First-principles data

r²SCAN+D3(BJ) run on hafnium tin sulfide HfSnS4 [No. 12], Sb_Sn center, 1/6 substitution finished: lattice constant a = 12.09 Å, lattice constant b = 3.632 Å, lattice constant c = 6.399 Å, mean distance from the doped site to its 6 nearest neighbours = 2.571 Å, change in volume per atom = 0.084 %
BLYP run on strontium manganese iridium phosphide SrMnIrP2 [No. 119], (1 0 0) face, 7.9 Å thick film finished: density of states within about 0.2 eV of the Fermi level = 0.555 states/eV per atom, spin polarisation near the Fermi level = -43.28 %, largest spin moment on one atom = 2.484 μB
BEEF-vdW run on (1 1 0)-oriented intermetallic LuAg4 surface [No. 87], 9.4 Å thick film finished: density of states within about 0.2 eV of the Fermi level = 0.415 states/eV per atom
HSE06 run on intermetallic Mn4GaAl3 [No. 47], V_Mn⁰ center (next to 8 Al and 4 Mn), 32-atom cell, μi = μi(pure element) (remark: doubtful: it includes the strain energy of another functional's geometry) finished: defect formation energy = 0.56 eV
MACE-MPA-0 (machine-learned potential) run on Ba2PbB6O12 [R-3], neutral O vacancy (next to 1 B), 42-atom cell, from the pure elements finished: defect formation energy = 6.13 eV
PET-MAD-S 1.6+D3(BJ) (machine-learned potential) run on chalcopyrite lithium gallium diselenide finished: elastic constant C44 = 28.77 GPa, highest zone-centre vibration of the computed cell = 358.5 cm⁻¹, Poisson's ratio (Hill average) = 0.293, longitudinal speed of sound in a polycrystal = 3.906 km/s, transverse speed of sound in a polycrystal = 2.112 km/s, elastic Debye temperature = 247.3 K
PBEsol run on Ta6Nb2CN3 [No. 10], Sb_Nb center, 1/4 substitution finished: density of states within about 0.4 eV of the Fermi level = 0.453 states/eV per atom
r²SCAN run on intermetallic Nb2V3Rh [No. 194], Ta_Nb center, 1/12 substitution finished: density of states within about 0.4 eV of the Fermi level = 0.981 states/eV per atom
BEEF-vdW run on intermetallic CrPd6Sn [No. 123] finished: density of states within about 0.4 eV of the Fermi level = 0.942 states/eV per atom, spin polarisation near the Fermi level = 43.41 %, largest spin moment on one atom = 3.167 μB
HSE06 run on L12 Pt3In [No. 221], Fe_In center, 1/8 substitution finished: density of states within about 0.4 eV of the Fermi level = 0.432 states/eV per atom, spin polarisation near the Fermi level = -15.68 %, largest spin moment on one atom = 3.875 μB
PBEsol run on Hf2SiGeO8 [I-4m2] finished: volume = 11.1 Å³/atom
HSE06+D3 run on LaHBr2 [No. 194], sheet, 3-layer stack finished: height between the outermost atoms = 18.25 Å, mean spacing of the layers = 7.181 Å
HSE06 run on barium palladium bismuth phosphide BaPd4BiP2 [No. 123], Pb_Bi center, 1/4 substitution (remark: doubtful: it includes the strain energy of another functional's geometry) finished: substitution energy = -0.05 eV
r²SCAN run on rhombohedral perovskite lanthanum aluminium oxide, C_Al center, 1/8 substitution (remark: doubtful: a label or description may not fit the structure that was computed) finished: mean distance from the doped site to its 6 nearest neighbours = 2.081 Å
LDA run on zirconium indium nitride Zr4In2N [No. 141], (0 0 1) face, 13.8 Å thick film (remark: doubtful) finished: work function = 4.10 eV
r²SCAN+SOC run on intermetallic Ta5WRu4 [No. 123] finished: density of states within about 0.2 eV of the Fermi level = 0.933 states/eV per atom
HSE06 run on BaCuSbSe3 [No. 2], Cd_Sb center, 1/6 substitution finished: calculated widest gap near the Fermi level = 1.345 eV, calculated gap between filled and empty levels = 0.000 eV
PET-OMat-S (machine-learned potential) run on Y3NiAl3Ge2 [P31m], Ga substituting for Ge, 1 in 6 finished: substitution energy = 0.39 eV
rev-vdW-DF2 run on fluorite-type PtSn2, Cd_Pt center, 1/8 substitution (remark: doubtful) finished: density of states within about 0.4 eV of the Fermi level = 0.447 states/eV per atom
HSE06 run on iron niobium sulfide FeNb2S6 [No. 12], sheet, 1 monolayer (remark: doubtful: the cells may be in different spin or electronic states, so their differences needn't come from the stated change) finished: density of states within about 0.2 eV of the Fermi level = 0.088 states/eV per atom, spin polarisation near the Fermi level = 8.68 %
SOGGA run on Sc4Co3Zn [P4/mmm], In substituting for Zn, 1 in 4 (remark: doubtful: it includes the strain energy of another functional's geometry) finished: substitution energy = -0.29 eV
PBEsol run on Ni [Fm-3m], neutral Ni interstitial, 27-atom cell, from the pure elements (remark: doubtful: two programs disagree under PBEsol) finished: defect formation energy = 5.91 eV
r²SCAN run on (0 0 1)-oriented NaSO4 surface [No. 2], 17.3 Å thick film finished: surface energy = 0.27 J/m2
HSE06 run on (1 0 0)-oriented Sr2Cu2CoO2Se2 surface [No. 139], 5.8 Å thick film (remark: doubtful: the run may have ended in a false, metastable or unconverged electronic or spin state) finished: net moment = 0.26 μB/atom